Calculated properties

PBEsol+D3(BJ) run on hexagonal Au2AgSn (space group P-6m2), (11-20) surface plane, 6.2 Å film (remark: doubtful: it includes the strain energy of another functional's geometry) finished: specific surface energy = 1.37 J m-2
GGA-PBEsol run on trigonal Ga2InAsSb2 (space group P3m1), Sn_Sb (next to 1 Ga and 3 In), 1 in 8 finished: unit-cell edge length a = 4.282 angstrom, c-axis lattice parameter = 10.74 angstrom, doped-site bond distance d_avg, averaged over the 4 nearest neighbours = 2.705 angstrom, relative change in mean atomic volume = -0.449 %
r2SCAN+D3(BJ) run on hcp Ag (space group P63/mmc), (0001) surface, 7.1 Å film (remark: doubtful: it includes the strain energy of another functional's geometry) finished: specific surface energy = 1.22 J m-2; vs experiment: Ag (Fm-3m): mean surface energy = 1.1 J/m² (at the melting point)
GGA-PBEsol run on monoclinic NaLiAl2O4 (space group C2/m), (010) surface plane, 7.1 Å film finished: valence band maximum below the vacuum level = 5.31 eV
LDA run on RuIr (space group R-3m) finished: DOS within ~0.2 eV of EF = 0.916 states/eV per atom, avg. Fermi velocity vF = 6.921 10⁵ m/s
GGA-PBE run on cubic AlAs, (110) surface plane, 16.2 Å film finished: electron affinity χ = 4.28 eV; vs experiment: AlAs (F-43m): electron affinity = 3.5 eV (300 K)
GGA-PBE run on trigonal SrCaCu2Sb2 (space group P-3m1), (11-20) surface plane, 9.0 Å film finished: mean distance to the closest neighbouring atom = 2.788 angstrom, slab thickness between the outermost nuclei = 6.987 angstrom, minimum nearest-neighbour distance = 2.610 angstrom
r²SCAN run on In3P2As (space group P-3m1) finished: ΔHf = -0.11 eV per atom
GGA-PBEsol run on hexagonal LaHg2 (space group P6/mmm), B_i^×, 36-atom cell finished: DOS within ~0.4 eV of EF = 0.667 states/eV per atom
LDA run on NiSnSb2 (space group R3m) finished: atomic volume = 26.9 Å3/atom
GGA-PBE run on monoclinic MgV2O6 (space group C2/m), (010) surface plane, 5.2 Å film finished: electron affinity χ = 5.09 eV
GGA-PBEsol run on monoclinic WMo2C3 (space group Cm), (010) surface plane, 8.7 Å film finished: specific surface energy = 3.89 J m-2
GGA-PBE run on WGeSi, (110) film, about 14 Å thick, with Sn for the outermost Ge finished: mean distance to the closest neighbouring atom = 2.609 angstrom, thickness between the outermost atoms = 13.56 angstrom, substituent–host nearest-neighbor distance in the film = 2.852 angstrom
GGA-PBEsol run on P2-NaCoO2, V_Na^×, 32-atom cell finished: total spin magnetic moment of the cell = 1 μ_B, largest local magnetic moment (spin contribution) = 0.110 μ_B
HSE run on cubic Ag2O, (111) surface plane, 8.1 Å film finished: valence band maximum below the vacuum level = 5.75 eV
GGA-PBEsol run on rhombohedral BaPtZnGa (space group R3m), V_Ba^×, 32-atom cell finished: average outward movement of the atoms coordinating the defect site = -0.018 angstrom, maximum host-atom displacement Δr_max = 0.646 angstrom